First-principles data

gamma-TaNO, +3% biaxial strain in the (001) plane, other dimensions held / DFT (PBEsol) / strain energy 38.83 meV/atom / mean in-plane stress (negative in compression) 14.62 GPa
Sn2Si3Ge5 (I-4m2), -2.4% biaxial strain in the (001) plane / rSCAN (remark: doubtful) / strain energy 12.00 meV/atom
Ta5W2C7 (R-3m), +2.25% biaxial strain in the (0001) plane, other dimensions held / DFT (r2SCAN) (remark: doubtful) / strain energy 26.67 meV/atom
wurtzite SiGe (P63mc), +1% uniaxial strain along [1-100] / PW91 / strain energy 0.983 meV/atom / uniaxial stress σ (positive in tension) 1.432 GPa